Computed values

With HSE06-D3(BJ)//r2SCAN+rVV10, we obtain for the reaction O-H* + O-Mg(OH)* → (O)2Mg* + H2O (condensation; following O-H* + MgCp2 → O-Mg(C5H5)* + CpH and then O-Mg(C5H5)* + H2O → O-Mg(OH)* + CpH; the grafted Mg is bonded to one O and two OH of the surface) on hydroxylated α-Al2O3(0001), with 15.3 bridging OH per nm² (1.37 nm² cell) a lowest unoccupied eigenvalue of the final-state slab (E_vac = 0, any gas-phase product removed) of -0.77 eV.
Calculations on the reaction Si-H* + WCl5 → Si-WCl4* + HCl (ligand exchange on a hydrogen-ended surface) on H:Si(100)-2×1 with both atoms of every dimer singly terminated (1.18 nm² cell) with r2SCAN+rVV10 (remark: its k-points omit Γ, so the gap may be too wide) yield a lowest unoccupied eigenvalue of the final-state slab (E_vac = 0, any gas-phase product removed) of -4.86 eV.
Calculations on the etch step (*Ge)2(*GeH)Si(OH) + H2O(g) + H2O(g) → (*Ge)2Si(OH)2 + *GeH2 + H2O(g) (H2O breaking the Si-Ge dimer bond, with a second H2O as the proton's relay) on Si0.5Ge0.5(100), with OH on each dimer's Si and H on its Ge, on alternate sides of the row (at the Si that starts bonded to O at 1.66, Ge at 2.39, Ge at 2.39 and Ge at 2.46 Å, whose 2.46 Å bond breaks, 1.22 nm² cell) with HSE06-D3(BJ)//r2SCAN+rVV10 (remark: its k-points omit Γ, so the gap may be too wide; one random arrangement of the alloy) yield a lowest unoccupied eigenvalue of the reacted slab, referenced to the vacuum level, with no gas-phase products present of -3.28 eV.
With r2SCAN+rVV10, we obtain for the etch step (*Ge)GeH(OH)2 + HCl(g) → *GeH + GeHCl(OH)2(g) (HCl breaking the last Ge-Ge back bond) on Ge(111), with one H on each top Ge atom (1.25 nm² cell) (remark: its k-points omit Γ, so the gap may be too wide) a lowest unoccupied eigenvalue of the reacted slab, referenced to the vacuum level, with no gas-phase products present of -3.20 eV.
With HSE06-D3(BJ)//r2SCAN+rVV10, we obtain for the reaction N-SiHCl2* + N → N-SiCl2* + NH (hydrogen abstraction by a radical; following N-H* + SiHCl3 → N-SiHCl2* + HCl; the grafted Si is bonded to one NH of the surface) on (0001) surface of β-Si3N4 covered with NH2 (6.0 nm⁻²) and NH (6.0 nm⁻²) (1.50 nm² cell) a lowest unoccupied eigenvalue of the final-state slab (E_vac = 0, any gas-phase product removed) of -2.95 eV.